DFT results

Q: What does r²SCAN give for tetragonal intermetallic ScCoSn (P4/nmm)?
A: The crystallographic density D_x is 6.40 g/cm3, the atomisation energy per atom is 4.46 eV per atom and the density of states at the Fermi level is 0.515 per eV per atom.

Task: estimate the rev-vdW-DF2 result for rhombohedral In2Sb2S (R-3m).
Answer: crystallographic density D_x 4.57 g/cm3, signed distance to the hull of all other phases (positive above) 273 meV atom⁻¹ and density of states at the Fermi level 0.11 per eV per atom